Q: What does DFT-HSE06 give for interstitial Ni in GaAl7N8 [Cm] (an ordered alloy) (remark: a lower state may be missing; this method missed its lab check on levels)?
A: The zero-phonon line for hole capture in charge state 0 is 2.89 eV, the reorganization energy for hole capture by the q = 0 defect is 0.89 eV, the mean phonon energy ħω for hole capture at q = 0 is 69 meV, the lower bound on the HR factor for hole capture at charge 0 is 13.0, the classical barrier height E_b for nonradiative h⁺ capture at q = 0 is 1.13 eV and the peak emission energy E_em for hole capture at charge 0 (if radiative) is 2.00 eV.

Task: estimate the DFT-HSE06 result for a selenium-on-oxygen substitution in A-type La2O3 (site 1a, local environment La: 6, O: 6, mean bond length at the site 2.94 Å) (remark: not converged with the cell's size).
Answer: zero-phonon line for hole capture in charge state -1 4.93 eV, reorganization energy for hole capture by the q = -1 defect 0.92 eV, mean phonon energy ħω for hole capture at q = -1 52 meV, lower bound on the HR factor for hole capture at charge -1 17.9, classical barrier height E_b for nonradiative h⁺ capture at q = -1 4.34 eV and peak emission energy E_em for hole capture at charge -1 (if radiative) 4.01 eV

Task: estimate the r2SCAN with HSE06 band edges result for a nickel interstitial defect in Al7N8Sc [No. 8] (ordered alloy) (remark: a lower state may be missing).
Answer: zero-phonon line for hole capture in charge state 0 2.92 eV, reorganization energy for hole capture by the q = 0 defect 0.67 eV, mean phonon energy ħω for hole capture at q = 0 76 meV, lower bound on the HR factor for hole capture at charge 0 8.8, classical barrier height E_b for nonradiative h⁺ capture at q = 0 1.89 eV and free-to-bound emission linewidth at 300 K (hole capture in charge state 0) 0.56 eV

Q: What does DD-RSH-CAM give for a hafnium-on-gallium substitution in zinc-blende AsGa [No. 216] (remark: this method missed its lab check on levels)?
A: The zero-phonon line for hole capture in charge state 0 is 1.33 eV, the reorganization energy for hole capture by the q = 0 defect is 0.12 eV, the mean phonon energy ħω for hole capture at q = 0 is 23 meV, the lower bound on the HR factor for hole capture at charge 0 is 5.4, the classical barrier height E_b for nonradiative h⁺ capture at q = 0 is 2.93 eV and the peak emission energy E_em for hole capture at charge 0 (if radiative) is 1.21 eV.

Task: estimate the DD-RSH-CAM result for a substitutional phosphorus dopant in C [No. 227] (remark: this method missed its lab check on levels).
Answer: zero-phonon line for hole capture in charge state 0 4.78 eV, reorganization energy for hole capture by the q = 0 defect 0.08 eV, peak emission energy E_em for hole capture at charge 0 (if radiative) 4.70 eV and free-to-bound emission linewidth at 300 K (hole capture in charge state 0) 0.15 eV

Task: estimate the DFT-HSE06 result for a sulfur-on-nitrogen substitution in CN4Si2 [No. 41] (site 8b, first coordination shell 1 × C, average site–C distance 1.21 Å) (remark: this method missed its lab check on levels).
Answer: 0–0 transition energy for electron capture starting from charge state +1 3.14 eV, Franck–Condon relaxation energy on electron trapping by the +1 charge state 1.43 eV, mean phonon energy of the q → q − 1 electron-capture transition with q = +1 109 meV, Huang–Rhys factor (lower bound) for electron capture in the +1 charge state 13.1, classical electron capture barrier for charge state +1 0.51 eV and emission maximum assuming radiative electron capture by a center of charge +1 1.71 eV

Task: estimate the DD-RSH-CAM result for In on Ti's site in rutile TiO2 [P42/mnm] (remark: a lower state may be missing; this method missed its lab check on levels).
Answer: 0–0 transition energy for electron capture starting from charge state 0 3.26 eV, Franck–Condon relaxation energy on electron trapping by the 0 charge state 1.56 eV, mean phonon energy of the q → q − 1 electron-capture transition with q = 0 57 meV, Huang–Rhys factor (lower bound) for electron capture in the 0 charge state 27.5, classical electron capture barrier for charge state 0 0.46 eV and emission maximum assuming radiative electron capture by a center of charge 0 1.70 eV

Q: What does DFT-HSE06 give for a zirconium-on-aluminum substitution in Al7BN8 [No. 8] (ordered alloy, Wyckoff position 4b, coordinated by 4 N at an average distance of 1.90 Å) (remark: this method missed its lab check on levels)?
A: The zero-phonon line for hole capture in charge state 0 is 3.66 eV, the reorganization energy for hole capture by the q = 0 defect is 0.95 eV, the mean phonon energy ħω for hole capture at q = 0 is 85 meV, the lower bound on the HR factor for hole capture at charge 0 is 11.2, the classical barrier height E_b for nonradiative h⁺ capture at q = 0 is 1.92 eV and the peak emission energy E_em for hole capture at charge 0 (if radiative) is 2.71 eV.

Q: What does DD-RSH-CAM give for Cr on Mo's site in 2H-MoSe2 [P63/mmc] (remark: this method missed its lab check on levels)?
A: The zero-phonon line for hole capture in charge state -1 is 0.79 eV.

Q: What does r2SCAN with HSE06 band edges give for a barium-on-tin substitution in rutile O2Sn?
A: The 0–0 transition energy for electron capture starting from charge state 0 is 1.81 eV, the Franck–Condon relaxation energy on electron trapping by the 0 charge state is 0.51 eV, the mean phonon energy of the q → q − 1 electron-capture transition with q = 0 is 54 meV, the Huang–Rhys factor (lower bound) for electron capture in the 0 charge state is 9.4, the classical electron capture barrier for charge state 0 is 0.83 eV and the PL FWHM (300 K, electron capture, initial charge 0) is 0.44 eV.

Task: estimate the DD-RSH-CAM result for a copper-on-aluminum substitution in CuAu-ordered AlAs2Ga (ordered alloy) (remark: may be too deep; this method missed its lab check on levels).
Answer: 0–0 transition energy for electron capture starting from charge state -1 0.72 eV, Franck–Condon relaxation energy on electron trapping by the -1 charge state 0.14 eV, mean phonon energy of the q → q − 1 electron-capture transition with q = -1 26 meV, Huang–Rhys factor (lower bound) for electron capture in the -1 charge state 5.5, classical electron capture barrier for charge state -1 0.59 eV and emission maximum assuming radiative electron capture by a center of charge -1 0.58 eV

Q: What does DFT-HSE06 give for a ruthenium-on-indium substitution in Al7InN8 [No. 8] (ordered alloy)?
A: The zero-phonon line for hole capture in charge state 0 is 2.84 eV, the reorganization energy for hole capture by the q = 0 defect is 0.66 eV, the mean phonon energy ħω for hole capture at q = 0 is 81 meV, the lower bound on the HR factor for hole capture at charge 0 is 8.1, the classical barrier height E_b for nonradiative h⁺ capture at q = 0 is 1.80 eV and the peak emission energy E_em for hole capture at charge 0 (if radiative) is 2.18 eV.

Task: estimate the DFT-HSE06 result for a tungsten-on-lead substitution in tetragonal O3PbTi.
Answer: zero-phonon line for hole capture in charge state +2 1.94 eV, reorganization energy for hole capture by the q = +2 defect 1.04 eV, mean phonon energy ħω for hole capture at q = +2 65 meV, classical barrier height E_b for nonradiative h⁺ capture at q = +2 0.19 eV, peak emission energy E_em for hole capture at charge +2 (if radiative) 0.90 eV and free-to-bound emission linewidth at 300 K (hole capture in charge state +2) 0.67 eV

Task: estimate the r2SCAN+rVV10 with HSE06 band edges result for a boron-on-phosphorus substitution in AsIn4P3 [No. 215] (ordered alloy).
Answer: zero-phonon line for hole capture in charge state -2 0.59 eV, reorganization energy for hole capture by the q = -2 defect 0.22 eV, mean phonon energy ħω for hole capture at q = -2 23 meV, lower bound on the HR factor for hole capture at charge -2 9.8, classical barrier height E_b for nonradiative h⁺ capture at q = -2 0.15 eV and free-to-bound emission linewidth at 300 K (hole capture in charge state -2) 0.26 eV

Task: estimate the r2SCAN with HSE06 band edges result for interstitial Cr in diamond cubic Si [Fd-3m] (remark: a lower state may be missing).
Answer: zero-phonon line for hole capture in charge state 0 0.93 eV

Q: What does r2SCAN with HSE06 band edges give for a silver-on-aluminum substitution in α-Al2O3 [No. 167]?
A: The 0–0 transition energy for electron capture starting from charge state -1 is 4.06 eV, the Franck–Condon relaxation energy on electron trapping by the -1 charge state is 1.37 eV, the mean phonon energy of the q → q − 1 electron-capture transition with q = -1 is 76 meV, the Huang–Rhys factor (lower bound) for electron capture in the -1 charge state is 18.0, the classical electron capture barrier for charge state -1 is 1.32 eV and the PL FWHM (300 K, electron capture, initial charge -1) is 0.80 eV.

Task: estimate the DFT-HSE06 result for a tin-on-barium substitution in tetragonal BaO3Ti [No. 99] (remark: the perfect host is probably unstable at 0 K).
Answer: zero-phonon line for hole capture in charge state 0 1.72 eV, reorganization energy for hole capture by the q = 0 defect 1.15 eV, mean phonon energy ħω for hole capture at q = 0 45 meV, lower bound on the HR factor for hole capture at charge 0 25.4 and classical barrier height E_b for nonradiative h⁺ capture at q = 0 0.07 eV

Task: estimate the DD-RSH-CAM result for a hydrogen-on-oxygen substitution in α-NbO2 (16f Wyckoff site, 3 Nb neighbours, mean distance 2.04 Å) (remark: may be too shallow; a charge may not be stable; this method missed its lab check on levels).
Answer: zero-phonon line for hole capture in charge state 0 1.12 eV, reorganization energy for hole capture by the q = 0 defect 0.54 eV, mean phonon energy ħω for hole capture at q = 0 67 meV, lower bound on the HR factor for hole capture at charge 0 8.0, classical barrier height E_b for nonradiative h⁺ capture at q = 0 0.16 eV and peak emission energy E_em for hole capture at charge 0 (if radiative) 0.58 eV

Task: estimate the r2SCAN with HSE06 band edges result for an aluminum interstitial defect in zinc-blende GaP (remark: a lower state may be missing; an unsure finite-size correction).
Answer: 0–0 transition energy for electron capture starting from charge state +3 1.57 eV, Franck–Condon relaxation energy on electron trapping by the +3 charge state 0.07 eV and PL FWHM (300 K, electron capture, initial charge +3) 0.14 eV

Task: estimate the DFT-HSE06 result for an yttrium-on-boron substitution in BN [No. 216] (remark: not converged with the cell's size).
Answer: 0–0 transition energy for electron capture starting from charge state +1 5.50 eV, Franck–Condon relaxation energy on electron trapping by the +1 charge state 0.69 eV, mean phonon energy of the q → q − 1 electron-capture transition with q = +1 93 meV, Huang–Rhys factor (lower bound) for electron capture in the +1 charge state 7.4, classical electron capture barrier for charge state +1 8.35 eV and emission maximum assuming radiative electron capture by a center of charge +1 4.80 eV

Task: estimate the r2SCAN with HSE06 band edges + a polaron self-interaction correction result for a fluorine-on-oxygen substitution in fluorite CeO2 (remark: this method missed its lab check on levels).
Answer: zero-phonon line for hole capture in charge state 0 3.17 eV, reorganization energy for hole capture by the q = 0 defect 0.50 eV, mean phonon energy ħω for hole capture at q = 0 63 meV, lower bound on the HR factor for hole capture at charge 0 7.9, classical barrier height E_b for nonradiative h⁺ capture at q = 0 3.56 eV and free-to-bound emission linewidth at 300 K (hole capture in charge state 0) 0.46 eV

Q: What does DD-RSH-CAM give for an iron-on-carbon substitution in 3C-CSi [No. 216] (remark: this method missed its lab check on levels)?
A: The 0–0 transition energy for electron capture starting from charge state +3 is 1.39 eV, the Franck–Condon relaxation energy on electron trapping by the +3 charge state is 0.26 eV, the mean phonon energy of the q → q − 1 electron-capture transition with q = +3 is 87 meV, the classical electron capture barrier for charge state +3 is 1.25 eV, the emission maximum assuming radiative electron capture by a center of charge +3 is 1.14 eV and the PL FWHM (300 K, electron capture, initial charge +3) is 0.37 eV.

Task: estimate the DD-RSH-CAM result for a copper-on-tungsten substitution in 2H-Se2W (remark: this method missed its lab check on levels).
Answer: 0–0 transition energy for electron capture starting from charge state 0 0.98 eV, Franck–Condon relaxation energy on electron trapping by the 0 charge state 0.04 eV, emission maximum assuming radiative electron capture by a center of charge 0 0.94 eV and PL FWHM (300 K, electron capture, initial charge 0) 0.11 eV

Q: What does DD-RSH-CAM give for a hafnium-on-niobium substitution in ζ-Nb2O5 (remark: this method missed its lab check on levels)?
A: The 0–0 transition energy for electron capture starting from charge state 0 is 3.23 eV, the Franck–Condon relaxation energy on electron trapping by the 0 charge state is 1.68 eV, the mean phonon energy of the q → q − 1 electron-capture transition with q = 0 is 53 meV, the Huang–Rhys factor (lower bound) for electron capture in the 0 charge state is 31.5, the classical electron capture barrier for charge state 0 is 0.36 eV and the emission maximum assuming radiative electron capture by a center of charge 0 is 1.55 eV.